Simulation summary

Formula & Case & Functional & Remark & Result \\
\hline
C interstitial (C_i) near the interface, nitrided SiO$_{2}$ on 4H-SiC polar faces & 5.4 Å into the 4H-SiC from interface 2, the C face, (000-1), of 4H-SiC against nitrided SiO2, bonded to 1 C + 2 Si at charge +2, bonded to 4 Si at charge -2 & HISS & one site in one model; the defect moves or rebonds away from this site; its depth differs with its charge; the same calculation in HSE06 missed its lab check & effective U for charge state -1 0.25 eV \\
N on O's site near the interface of SiO2 on Si(001) & 0.3 Å deep on the Si side of interface 2, 2 Si bonds at the site & HISS & one site in one model; includes a wider rearrangement of the stack; its depth differs with its charge; the same calculation in HSE06 missed its lab check & effective U for charge state 0 0.12 eV \\
a regular O atom (as a self-trapping site) near the interface of amorphous HfO2 on amorphous InGaZn4O7 & 3.7 Å into the amorphous HfO2 from interface 1, at a site bonded to 2 Hf & TASK & one site in one model; the same calculation in HSE06 missed its lab check & effective U for charge state +1 0.06 eV \\
an N vacancy near the interface of Si3N4 on GaN(1-100) & 1.3 Å into the amorphous Si3N4 from interface 2, at a site bonded to 3 Si & TASK & one site in one model; not converged with the cell's size; the same calculation in HSE06 missed its lab check & effective U for charge state 0 -0.69 eV \\
interstitial C near the interface of Al2O3 on 4H-SiC(0001) & 0.7 Å into the amorphous Al2O3 from interface 1, the Si face, (0001), of 4H-SiC against Al2O3, bonded to 1 C + 3 Si at charge +2, bonded to 4 Si at charge -2 & r²SCAN & one site in one model; includes a wider rearrangement of the stack; the defect moves or rebonds away from this site; its depth differs with its charge; the same calculation in HSE06 missed its lab check & effective U for charge state +1 -1.57 eV \\
a regular O atom (as a self-trapping site) near the interface of amorphous HfO2 on amorphous In3GaZn2O8 & 1.3 Å into the amorphous In3GaZn2O8 from interface 1, at a site bonded to 1 Hf + 2 In & TASK & one site in one model; the same calculation in HSE06 missed its lab check & effective U for charge state +1 0.01 eV \\